Simulation summary

formula; system; functional; remark; result
CH3CH(CH3)OH on the (0001) face of ruthenium precovered by 1,3-cyclohexadiene at 1.9 per nm²; 1.59 nm² cell, chd: 1,3-cyclohexadiene; rev-vdW-DF2; this method missed its lab check on clean surfaces; adsorption energy E_ads (negative = bound) -0.76 eV
Al-precovered Ir(111) (11.6 Al per nm²) with adsorbed IrCl(CO)3; supercell area of 1.03 nm²; r²SCAN+rVV10//rev-vdW-DF2; "the same calculation in rev-vdW-DF2 missed its lab check on clean surfaces; the surface itself rearranges; an adsorbed state may be short-lived; it may split as it lands; the search may have missed a lower arrangement of the layer"; "adsorption energy E_ads (negative = bound) -2.32 eV; change in adsorption energy relative to the clean surface (positive = weaker binding) 1.63 eV"
O-precovered Rh(111) (9.9 O per nm²) with adsorbed RhCl3; supercell area of 1.01 nm²; RPBE//rev-vdW-DF2; "the same calculation in rev-vdW-DF2 missed its lab check on clean surfaces; the layer rearranges into a higher form than its reference, and a lower one may exist; the search may have missed a lower arrangement of the layer"; adsorption energy E_ads (negative = bound) -0.53 eV
MoCp(CO)2(NO) adsorbed on Mo(321) precovered with 6.6 CO per nm²; 1.67 nm² cell; optB88-vdW//rev-vdW-DF2; the same calculation in rev-vdW-DF2 missed its lab check on clean surfaces; adsorption energy E_ads (negative = bound) -4.73 eV